{"formula": "La₃Mg₂Au₃Sn", "sg": "Amm2", "case": "(011) facet, terminated by a half-occupied layer of La over La and Au and, on the other side, terminated by a half-occupied layer of La over Au", "xc": "DFT-r2SCAN", "averaged surface energy E_surf [J/m^2]": 1.04, "mean direction-averaged surface stress (tensile positive) [N/m]": 0.6}
{"formula": "In₃VO₆", "sg": "R-3", "case": "(10-11) facet, terminated by a half-occupied layer of O over O and In and, on the other side, terminated by a half-occupied layer of O over In, O and InO₂", "xc": "DFT-r2SCAN", "averaged surface energy E_surf [J/m^2]": 1.26, "mean direction-averaged surface stress (tensile positive) [N/m]": 1.0}
{"formula": "Y₁₁In₆Ge₄", "sg": "I4/mmm", "case": "(110) facet, terminated by Y₂In (out of Y₄In) over Y₅Ge₂ and, on the other side, terminated by 2 Y (out of Y₄In) over Y₄In₆Ge₂", "xc": "DFT-r2SCAN", "averaged surface energy E_surf [J/m^2]": 1.26, "mean direction-averaged surface stress (tensile positive) [N/m]": 0.8}
{"formula": "Ca₂AuGa₇", "sg": "P4mm", "case": "(100) facet, terminated by CaAuGa₃ over CaGa₄ and, on the other side, terminated by CaGa₄ over CaAuGa₃", "xc": "DFT-r2SCAN", "averaged surface energy E_surf [J/m^2]": 0.86, "mean direction-averaged surface stress (tensile positive) [N/m]": 2.0}